DFT results

With DFT-PBEsol, we obtain for the band of the Hf-N stretch of NH2 bonded to Hf (mixed with the motion of the slab's own bonds; one mode per cell) at the reacting site after the step O-HfCl3* + NH3 → O-HfCl2(NH2)* + HCl (earlier: HfCl4 binds at O-H and loses Cl as HCl) on low-cristobalite SiO2(101) (single-silanol coverage: 4.9 nm⁻²) (1.6 nm² cell) (remark: such values missed their lab check in r2SCAN+rVV10; another conformer than in r2SCAN+rVV10; the product may have lower forms; less sure, as it couples to atoms that were held) a harmonic wavenumber of 581 cm-1.